PBE0-D3(BJ)//ωB97X-D3(BJ) predicts that the gas-phase GaF₃···AlH(CH₃)₂ adduct formed prior to ligand exchange to GaHF₂ and Al(CH₃)₂F (singlet spin state) (remark: not checked against measurements) has a H_rel (298 K, separated reactants as zero) of -189.9 kJ mol⁻¹.
r2SCAN-D4//ωB97X-D3(BJ) gives the gas-phase EI fragmentation pathway InCl(OH)₂ + e⁻ → In(OH)₂ + Cl⁺ + 2e⁻ (remark: not checked against measurements) an Eth (thermochemical, 0 K) of 16.70 eV.
RPBE + transition-state theory with r2SCAN vibrations gives a zirconium vacancy (V_Zr) in orthorhombic SiZr (space group Cmcm) (remark: the same calculation in r2SCAN missed its lab check on diffusion in compounds; a lower path may exist) a lg D of the migrating defect in the [100] direction (a axis), D in cm² s⁻¹, 300 °C of -28.9.
r²SCAN gives an O atom (neighbours Ga at 1.80 Å (which has 4 O), Ga at 1.83 Å (4 O), In at 2.32 Å (4 O); 2.3 Å from the defect) at an O vacancy (charge +1; the missing O was bonded to 1 In and 2 Ga; nearest metals In at 1.2 Å, Ga at 2.6 Å, Ga at 3.1 Å, Ga at 3.3 Å and Zn at 3.4 Å) in non-crystalline In–Ga–Zn oxide with [In]:[Ga]:[Zn] = 1:4:1 (remark: a learned potential made the glass; this form is never the stable one in HSE06) an atomic s spin population ρs in the PAW sphere of 0.008 electrons and a p component of the local spin magnetization in the PAW sphere of 0.050 electrons.
LDA gives BaTiO₃ perovskite (monoclinic Cm structure, constrained to the SrMoO₃ lattice in the (001) film plane) (remark: not checked against measurements) a strain energy relative to the unstrained cell of 3.0 meV per formula unit, an avg. in-plane stress (tensile +, compressive −) of -1.2 GPa and an applied in-plane strain ε∥ (biaxial, tensile > 0) of -0.73 %.
r2SCAN+rVV10 gives a free-standing (010) slab of polar orthorhombic (Pca21) HfO₂ with 3 cation layers (polar axis: c, adsorbates: none) (remark: this method missed its lab check; it may have no barrier to the lower form; only metastable) a (d_1,2 − d_bulk)/d_bulk for cation planes numbered from the face with higher E_vac of 0.5 % and a (d_2,3 − d_bulk)/d_bulk for cation planes numbered from the face with higher E_vac of -2.9 %.
PBE0-D3(BJ)//ωB97X-D3(BJ) gives the gas-phase ion-pair formation e⁻ + GaHBr2 → GaHBr⁺ + Br⁻ + e⁻ (remark: not checked against measurements) an Eth (thermochemical, 0 K) of 7.86 eV.
CCSD(T)//PBE0-D3(BJ) gives the gas-phase reaction Al(OH)3 → Al(OH)2 + OH (remark: not checked against measurements) a bond dissociation energy at 298 K (as an enthalpy) of 540.9 kJ mol⁻¹.
HSE06 gives titanium in an interstitial position (Tiᵢ) in α-quartz GeO₂ (using elemental reference phases for the atomic chemical potentials) (remark: a lower state may be missing; a hybrid suits this metal reservoir poorly; not checked against measurements) a formation energy ΔEf with the Fermi level at the center of the bandgap of -3.20 eV, a preferred defect charge q with the electron chemical potential at mid-gap of 2 e, a formation energy (charge +4, Fermi level at VBM) of -12.47 eV, a formation energy (charge +3, Fermi level at VBM) of -11.10 eV, a formation energy (charge +2, Fermi level at VBM) of -9.05 eV and a formation energy (charge +1, Fermi level at VBM) of -5.56 eV.
RPBE gives an O vacancy near the interface of amorphous HfO2 on amorphous Al2O3 (0.9 Å into the amorphous Al2O3 from interface 1, total charge 0, reaction: the O vacancy + H2 → 2 H on its cations) (remark: one path at one site in one model; the products have a lower arrangement; not checked against measurements) a final-state energy relative to the isolated neutral site and gas-phase H₂ of 0.30 eV.
LDA on r2SCAN geometries gives the (111) coherent twin boundary in cubic SeZn (space group F4̄3m) (rotation-type twin, biaxially compressed by 2% in the fault plane) (remark: not checked against measurements) a fault energy per unit area of 6.8 mJ/m².
rev-vdW-DF2 gives the reaction CCHCHCCCH2CH2CO* → CCH2CH2CO* + CCHCHC* on Ru(0001) (remark: not checked against measurements) an energy change of the surface reaction, each species adsorbed on its own of -0.65 eV.